Computed values

Q: What does PBEsol on HSE06 geometries give for the (N_C–Va_Si) defect complex in 3C-SiC (3C polytype, charge -1, spin 1, about C3v symmetry, nucleus: Si with 4 C at 1.88 to 1.89 Å, 4.66 Å from the atom with the most spin, mean of 6 alike) (remark: the isotropic part lacks core polarization)?
A: The isotropic HFCC of ²⁹Si is -1.92 MHz and the silicon-29 dipolar hyperfine coupling constant (A∥ − A_iso)/2 is -0.47 MHz.